Computed values

Calculations on a vacant Si site near the interface between a SiO2 overlayer and Si0.5Ge0.5(001) constrained to the in-plane lattice of Si (7.9 Å into the Si0.5Ge0.5 from interface 1, at a site bonded to 2 Ge + 2 Si) with HISS (remark: one site in one model; shallow levels aren't counted) yield a stable charge with the Fermi level at the VBM of Si0.5Ge0.5 of 0.00 e and a stable charge with the Fermi level at the CBM of Si0.5Ge0.5 of -2 e.